{"formula": "double perovskite Sr2CaWO6(10-1) surface", "sg": "P21/c", "case": "top layer O, then O and O, from the bulk band edges", "xc": "HSE06", "conduction band minimum below the vacuum level [eV]": 2.48}
{"formula": "Hg2SnS2Br2(001) surface", "sg": "P21/c", "case": "top layer S, then Hg, Hg (out of HgBr2) and S, from the bulk band edges", "xc": "HSE06", "conduction band minimum below the vacuum level [eV]": 3.63}
{"formula": "Ag2FeSiS4(011) surface", "sg": "Pc", "case": "top layer a half-occupied layer of Ag, then Ag and S, from the bulk band edges", "xc": "r2SCAN", "conduction band minimum below the vacuum level [eV]": 4.34}
{"formula": "CrSnO4(001) surface", "sg": "P21/c", "case": "top layer O, then O and CrSn, from the bulk band edges", "xc": "HSE06", "conduction band minimum below the vacuum level [eV]": 6.31}
{"formula": "ordered Ge0.125Si0.875(111) surface", "sg": "P-43m", "case": "top layer GeSi3, then 4 Si, from the bulk band edges", "xc": "r2SCAN", "conduction band minimum below the vacuum level [eV]": 4.36}
{"formula": "Cu2Ga2Te3Se", "sg": "C2", "case": "(110) surface, ending in Te over Ga, from the bulk band edges", "xc": "HSE06", "conduction band minimum below the vacuum level [eV]": 3.87}
{"formula": "Cu2FeSiSe4", "sg": "I-42m", "case": "(101) surface, ending in half a plane of Fe over Se, from the bulk band edges", "xc": "r2SCAN", "conduction band minimum below the vacuum level [eV]": 4.79}
{"formula": "Na3Ca3AlP4", "sg": "P63mc", "case": "(11-20) surface, ending in Na (out of NaCaP) over CaP (out of NaCaP) and NaCaAlP2, from the bulk band edges", "xc": "r2SCAN", "conduction band minimum below the vacuum level [eV]": 1.09}